Calculated properties

rev-vdW-DF2 run on CH3CH(CH2)NC(CH3)NC(CH2)CH3 on Cu(111) finished: minimum adsorbate–surface C–Cu distance = 2.02 Å, minimum adsorbate–surface N–Cu distance = 1.98 Å, longest C–C bond in the adsorbed species = 1.53 Å, longest C-N bond length in the adsorbate = 1.47 Å